DFT results

When ordered Al0.75Ga0.25N in P-43m is calculated with r2SCAN+D3(BJ) (remark: doubtful: it includes the strain energy of another functional's geometry), the mixing enthalpy with respect to F-43m AlN and F-43m GaN is -0.093 meV per atom.